Calculated properties

* tetragonal CaAgAl6 (No. 123): PBEsol+D3(BJ) (remark: doubtful: it includes the strain energy of another functional's geometry) formation energy -0.10 eV per atom
* triclinic Ag4Sn2S2Te3Se (No. 1): HSE volume 29.5 Å³ per atom
* GeSiCSn (Cc), at 2.5 GPa: r²SCAN theoretical smallest direct gap 0.197 eV
* epsilon-FeSi (No. 198), +1% biaxial strain in the (001) plane: r²SCAN lowest optical phonon at the zone centre (negative if imaginary) 225.2 cm⁻¹, mean lattice thermal conductivity at 300 K 24.82 W/(m K), mean lattice thermal conductivity at 300 K with a single isotope of each element 25.48 W/(m K); vs measured: unstrained FeSi (P213): thermal conductivity 10 W/(m K) (298 K)
* rhombohedral Li4PbSb2 (No. 166): r²SCAN+rVV10 volume 22.4 Å³ per atom
* monoclinic Ta10SiGe (No. 12): r²SCAN theoretical band gap 0.00 eV
* hexagonal Ni3AuSn2 (No. 191), on the lattice of Ni3InSn2: HSE theoretical band gap 0.00 eV
* ferroelectric LiTaO3, -1.6% biaxial strain in the (10-10) plane: r²SCAN energy relative to the unstrained cell 5.293 meV/atom, mean in-plane stress, positive in tension -5.123 GPa